DFT results

ZrFe5Si3 (P4/mmm)
functional: r²SCAN
mean net atomic charge of Zr from Bader analysis: 1.56 e
mean net atomic charge of Fe from Bader analysis: 0.07 e
mean net atomic charge of Si from Bader analysis: -0.63 e